Simulation summary

Compound & Space group & Case & Theory & Remark & Formation energy [eV] \\
\hline
trigonal In3GaAs4 & P3m1, No. 156 & neutral Ga_{In} (site 2 of 3), 32-atom cell, μi = μi(pure element) & PBEsol+D3 & doubtful: it includes the strain energy of another functional's geometry & -0.14 \\
monoclinic Ca3Sb2S4Te2 & C2/m, No. 12 & neutral H_{i}, 33-atom cell, μi = μi(pure element) & rVV10 & - & 1.52 \\